DFT results

DFT-PBEsol predicts that Al2Si (aluminum silicide) [#129] has a heat of formation of 0.11 eV/atom.

DFT-r2SCAN predicts that Cu3VS2Te2 [Cmm2] has a heat of formation of -0.52 eV/atom.

OFR2 predicts that ZrIBr2 [#40] has a mean density of states in a window of roughly ±0.4 eV centred on E_F of 0.649 states/eV per atom.

DFT-r2SCAN predicts that Rb2PdF2IBr [#6] has a highest phonon frequency at q = 0 for the cell used in the calculation of 411.4 1/cm and a ΔE_mix vs. Pmm2 Rb2PdF2Br2 and Pmm2 Rb2PdF2I2 of -3.015 meV atom⁻¹.